According to r²SCAN, the 193Ir Mössbauer spectrum of BaIrN (space group P42/mmc) has an Ir Mössbauer shift δ (w.r.t. Ir metal) of 1.90 mm/s.

According to r²SCAN, 193Ir Mössbauer spectroscopy of Rh₃IrPt₄ (space group I4/mmm) has an Ir Mössbauer shift δ (w.r.t. Ir metal) of -0.25 mm/s.

At the r²SCAN level, 193Ir Mössbauer spectroscopy of IrPdIn₂ (space group P4/mmm) shows an Ir Mössbauer shift δ (w.r.t. Ir metal) of -1.43 mm/s.

At the r²SCAN level, 193Ir Mössbauer spectroscopy of Zr₆Rh₅Ir (space group Immm) shows an Ir Mössbauer shift δ (w.r.t. Ir metal) of 2.49 mm/s.

According to r²SCAN, 193Ir Mössbauer spectroscopy of VNi₂Ir₂ (space group C2/m) has an Ir Mössbauer shift δ (w.r.t. Ir metal) of 1.09 mm/s.

At the r²SCAN level, 193Ir Mössbauer spectroscopy of La₅IrAg₂ (space group Pbam) shows an Ir Mössbauer shift δ (w.r.t. Ir metal) of 3.16 mm/s.

At the r²SCAN level, 193Ir Mössbauer spectroscopy of Rh₂IrGe₄ (space group C2/m) shows an Ir Mössbauer shift δ (w.r.t. Ir metal) of 0.08 mm/s.

At the r²SCAN level, the 193Ir Mössbauer spectrum of HfMnIr2 (space group Pmmm) shows an Ir Mössbauer shift δ (w.r.t. Ir metal) of 0.65 mm/s.

At the r²SCAN level, 193Ir Mössbauer spectroscopy of Dy₃Ir₄Ge₁₃ (space group Pm-3n) shows an Ir Mössbauer shift δ (w.r.t. Ir metal) of -0.07 mm/s.

At the r²SCAN level, 193Ir Mössbauer spectroscopy of La₃IrSi₃ (space group C2/m) shows an Ir Mössbauer shift δ (w.r.t. Ir metal) of 0.85 mm/s.

At the r²SCAN level, 193Ir Mössbauer spectroscopy of SrRhIrAs₂ (space group I-4m2) shows an Ir Mössbauer shift δ (w.r.t. Ir metal) of -0.63 mm/s.

At the r²SCAN level, the 193Ir Mössbauer spectrum of Sr2IrAu3Ga4 (space group P-4m2) shows an Ir Mössbauer shift δ (w.r.t. Ir metal) of -0.22 mm/s.

According to r²SCAN, 193Ir Mössbauer spectroscopy of CaHfZrIr₂ (space group I-4m2) has an Ir Mössbauer shift δ (w.r.t. Ir metal) of 2.72 mm/s.

According to r²SCAN, 193Ir Mössbauer spectroscopy of La₄IrSb (space group P2₁/m) has an Ir Mössbauer shift δ (w.r.t. Ir metal) of 3.00 mm/s.

According to r²SCAN, 193Ir Mössbauer spectroscopy of Y₃Mg₃IrPdCu (space group P-6) has an Ir Mössbauer shift δ (w.r.t. Ir metal) of 2.17 mm/s.

At the r²SCAN level, 193Ir Mössbauer spectroscopy of IrGaAl₄ (space group I4₁/amd) shows an Ir Mössbauer shift δ (w.r.t. Ir metal) of 1.24 mm/s.

According to r²SCAN, 193Ir Mössbauer spectroscopy of Sc₄Ir₂Pd (space group R-3m) has an Ir Mössbauer shift δ (w.r.t. Ir metal) of 2.44 mm/s.

At the r²SCAN level, 193Ir Mössbauer spectroscopy of Ba₃NiRuIrO₉ (space group P-3m1) shows an Ir Mössbauer shift δ (w.r.t. Ir metal) of -0.20 mm/s.

According to r²SCAN, 193Ir Mössbauer spectroscopy of ZrMnIr₂ (space group P4/mmm) has an Ir Mössbauer shift δ (w.r.t. Ir metal) of 0.77 mm/s.

At the r2SCAN+rVV10 level, 193Ir Mössbauer spectroscopy of Pd₂IrTe₆ (space group C2/m) shows an Ir Mössbauer shift δ (w.r.t. Ir metal) of -0.55 mm/s.

According to r²SCAN, 193Ir Mössbauer spectroscopy of HfTiRuIr (space group F-43m) has an Ir Mössbauer shift δ (w.r.t. Ir metal) of 1.45 mm/s and a quadrupole splitting (QS) at the Ir site of 0.00 mm/s.

According to r²SCAN, 193Ir Mössbauer spectroscopy of Ni₃RhIr₂ (space group Fddd) has an Ir Mössbauer shift δ (w.r.t. Ir metal) of 0.89 mm/s.

According to r²SCAN, 193Ir Mössbauer spectroscopy of FeCr₂IrO₈ (space group Cmmm) has an Ir Mössbauer shift δ (w.r.t. Ir metal) of -0.07 mm/s.

At the r²SCAN level, the 193Ir Mössbauer spectrum of Ta2Ir2In (space group P4/mbm) shows an Ir Mössbauer shift δ (w.r.t. Ir metal) of 1.35 mm/s.